Calculated properties

HSE06 on r²SCAN+rVV10 geometries gives a 4-layer stack of InSe in AbbA CaaC AbbA BaaB stacking (sites lettered from the bottom, anions in capitals) (remark: not checked against measurements) a calculated energy band gap of 1.51 eV.
DD-PBE0 on r²SCAN+rVV10 geometries gives TiO2 (anatase) ((100) film at -2% biaxial strain, space group Imma) (remark: not checked against measurements) a calculated energy band gap of 3.48 eV.